Calculated properties

| formula | symmetry | system | method | result |
|---|---|---|---|---|
| Au7Cu11Si2 | Cm, no. 8 | (40-1)-oriented surface | r2SCAN | surface energy 1.22 J m-2 |
| Ag2BaGeSeS3 | Cm, no. 8 | - | r2SCAN | total magnetic moment per atom 0.00 μB per atom |
| MgZrN2 | R-3m | - | r2SCAN | cell volume per atom 11.5 A^3/atom |
| Sn2Ru2Zr3 | I4/mmm, no. 139 | nonmagnetic calculation | r2SCAN | mass per unit volume 8.23 g/cm3; cohesive energy 5.58 eV per atom; density of states at the Fermi energy 0.738 per eV per atom |
| KWO3 | Pm-3m | - | r2SCAN+U | maximum local magnetic moment 0.38 Bohr magnetons; magnetic polarization J 0.00 T; abs((N_↑ − N_↓)/(N_↑ + N_↓)) at E_F 0.00 %; energy of the lowest non-ferromagnetic order relative to the ferromagnetic state -12 meV per magnetic atom |
| Ti16Ru15Te | Fm-3m | (100) surface | r2SCAN | surface energy 2.47 J m-2 |
| K3ZrS3O12F | R3, no. 146 | - | HSE06 | ΔH_f -1.99 eV per atom |
| Pd4Pt3In | C2/m | - | r2SCAN | compression modulus 202 GPa |